CH3CHC on the Al-terminated (110) surface of Al3Ti by rev-vdW-DF2 (remark: this method missed its lab check) → E_form using CH4 gas and H2 gas as references 2.85 eV
isolated Rh adatom on an (210)-oriented fcc Rh surface, unreconstructed by RPBE (remark: not checked against measurements; this ideal face wouldn't be stable in equilibrium) → E^f with respect to bulk -0.08 eV
MoO2(C2H5)I/Mo(110) adsorption system by r2SCAN+rVV10//rev-vdW-DF2 (remark: the same calculation in rev-vdW-DF2 missed its lab check) → ΔE_form, energy zero set by solid Mo and CH4, HI, H2O and H2 gases -3.96 eV
molecular H2 interstitial defect in a-InGaZnO4 cooled at a rate of 3 K ps⁻¹, E_F at the conduction band minimum, H2 gas reservoir, average for sites adjoining voids by HSE06 (relaxed in HSE06) (remark: a learned potential made the glass; not checked against measurements) → ΔE_f of undissociated H2 in the 0 charge state 0.29 eV